Calculations on C2/m β-Ga2O3 as a free-standing (010) film of 10 cation layers (pristine surface, indexed using lattice parameters 12.2, 3.0 and 5.8 Å) with r2SCAN+rVV10 (remark: not checked against measurements) yield a surface stress f_xx (x along the 5.81 Å cell edge, tensile > 0) of -0.29 N/m, a diagonal component of the surface stress tensor perpendicular to the 5.81 Å lattice vector (tension taken as positive) of 2.48 N/m and a magnitude of the surface stress f_xy (x along the 5.81 Å cell edge) of 0.51 N/m.

Calculations on a free-standing (001) film of 6 cation layers cut from θ (C2/m) Al2O3 (indexed on a 11.8 × 2.9 × 5.6 Å cell, 2×1 cell, with 1 × (3 O replaced by 2 N) on each face per 34 Å² cell) with r2SCAN+rVV10 (remark: not checked against measurements) yield a surface stress f_xx (x along the 5.81 Å cell edge, tensile > 0) of -4.67 N/m, a diagonal component of the surface stress tensor perpendicular to the 5.81 Å lattice vector (tension taken as positive) of 7.43 N/m and a magnitude of the surface stress f_xy (x along the 5.81 Å cell edge) of 0.17 N/m.